Formula; Case; Method; Remark; Shortest Ni-Ir distance from the solute [Å]; Shortest Ni-C distance from the solute [Å]; Shortest Ni-Si distance from the solute [Å]; Bader charge of the Ni solute [e]; Hirshfeld magnetic moment of the Ni solute [μB]; Voronoi volume of the Ni solute [Å³]
Ni at the Ir(111)/3C-SiC(111) coincidence interface with Si-terminated SiC; most stable site, one solute atom per 0.77 nm², matched at 4:3 surface cells, rotated by 30°, SiC strained by 1.9% and 1.9%; r2SCAN; an idealized interface, with no sites tried inside the SiC; 2.62; 2.92; 3.01; 0.33; 0.10; 14.6